Calculated properties

ZrIrPdAl intermetallic (F-43m), (110) surface, thickness t = 4.5 Å by HLE17 -> DOS within ~0.2 eV of EF 0.582 states/eV per atom
Zr2Co2Sn intermetallic, (100) surface slab, ca. 11 Å thick, in the ordered crystal's own setting, outermost Co sites occupied by Fe by r²SCAN -> DOS within ~0.2 eV of EF 0.611 states/eV per atom, spin polarization near EF 16.28 %, largest atomic spin magnetic moment 2.871 μ_B
Sr2CaBN3(110) surface (P4/mmm), thickness t = 5.2 Å by r²SCAN -> surface energy 0.57 J/m²
barium rhodium boride Ba3Rh7B2 (C2/m) by GGA-PBEsol -> DOS within ~0.4 eV of EF 0.855 states/eV per atom
rubidium rhodium cobalt sulfide Rb2RhCo2S4 (Fmmm), iridium substitutional on cobalt (Ir(Co)), 1 of 8 replaced by HSE -> calculated largest spacing between adjacent energy levels near the Fermi level 1.348 eV, calculated electronic gap between occupied and empty levels 1.348 eV, total spin magnetic moment of the cell 12 μ_B, largest atomic spin magnetic moment 1.325 μ_B
molybdenum oxide MoO2 (Fm-3m), (110) surface, thickness t = 8.7 Å by LDA -> net spin moment 0.42 Bohr magnetons per atom
Zr2AsN (P4/mmm) by GGA-PBEsol -> enthalpy of formation -0.97 eV per atom
Ta5Ru3 (P4/mmm) by HISS -> calculated Eg 0.00 eV
titanium antimonide Ti11Sb5 (C2), neutral titanium-on-antimony antisite defect (Ti(Sb)) (site 2 of 2), 32 atoms per supercell by GGA-PBEsol -> DOS within ~0.4 eV of EF 1.069 states/eV per atom
hafnium nickel arsenide HfNi2As2 (P-3m1), (11-20) surface, thickness t = 3.9 Å by GGA-PBEsol -> surface energy 1.30 J/m²
NdCu2In intermetallic (Fm-3m), (110) surface, thickness t = 4.7 Å by MS-B86bl -> DOS within ~0.2 eV of EF 1.130 states/eV per atom, spin polarization near EF 47.23 %, largest atomic spin magnetic moment 3.152 μ_B
MgZrRhIn intermetallic (F-43m) by HSE -> calculated Eg 0.73 eV